gaseous HfCp(NMe2)2, name: (cyclopentadienyl)bis(dimethylamido)hafnium by ωB97X-D3(BJ) -> N-Hf-N angle 114 degrees